1. Sc2AgAl2 (#12): r²SCAN electron occupation of the 3d subshell per scandium atom 1.8, barycentre of the filled part of the Sc 3d band referenced to the Fermi energy -1.44 eV, electron occupation of the 4d subshell per silver atom 9.7, barycentre of the filled part of the Ag 4d band referenced to the Fermi energy -5.59 eV, electron occupation of the 3p subshell per aluminum atom 2.7, barycentre of the filled part of the Al 3p band referenced to the Fermi energy -2.40 eV